{"formula": "Ca5Pd2", "sg": "C2/c", "xc": "r2SCAN", "computed E_gap [eV]": 0.00}
{"formula": "BaNa2O6Si2", "sg": "P21", "xc": "GW (G₀W₀@r²SCAN)", "computed E_gap [eV]": 7.50}
{"formula": "Sr2HoNbO6", "sg": "P21/c", "xc": "HSE06", "remark": "4f levels left out", "computed E_gap [eV]": 4.88}
{"formula": "CsF6Se", "sg": "R-3m", "xc": "HSE06", "computed E_gap [eV]": 1.79}